high-temperature clinoenstatite (MgSiO3) (C2/c), (001) surface, 9.8 Å film by r2SCAN → conduction band minimum below the vacuum level 2.67 eV